RPBE predicts that substitutional Ru on Sc sites at the Al3Sc(111)/TaN(0001) interface (WC-type TaN, N-terminated) (interfacial solute density of one atom per 0.87 nm², 1:4 surface cells in coincidence at 0°, TaN side strained by -1.6% and -1.6%) (remark: the same calculation in r2SCAN missed its lab check; an idealized interface, with no sites tried inside the TaN; the conductor would break within itself first; the fracture surfaces are metastable) has a Rice-Wang change in work of separation per solute atom, solute on the Al3Sc fracture surface (negative if embrittling) of -0.57 eV.

RPBE gives Rh at the Σ17 (530)/[001] STGB of body-centered cubic Mo (0.87 nm² per solute atom) (remark: only its sign in r2SCAN was checked against measurements) a ΔW_sep per solute atom (Rice-Wang), solute at the most stable site of either fracture surface, negative for embrittlement of -0.23 eV.

PBEsol gives interstitial oxygen at the metastable variant of the coincidence interface of θ-phase CuAl2(001) with Al termination and TaN(0001) with the WC structure and N termination (interfacial solute density of one atom per 1.08 nm², 3:15 surface cells in coincidence at 15°, TaN side strained by 0.1% and -3.7%) (remark: the same calculation in r2SCAN missed its lab check; an idealized interface, with no sites tried inside the TaN; the clean interface may be only metastable; a lower structure may exist; the fracture surfaces are metastable; the conductor would break within itself first) a Rice-Wang change in work of separation per solute atom, solute on the CuAl2 fracture surface (negative if embrittling) of 0.17 eV.

PBEsol gives F_i at the (011) twin in C54 TiSi2 (area per solute 1.13 nm², axis convention a < b < c) (remark: not checked against measurements; the fracture surfaces are metastable; may depend strongly on the coverage) a ΔW_sep per solute atom (Rice-Wang), as-cleaved solute site, negative for embrittlement of -3.61 eV.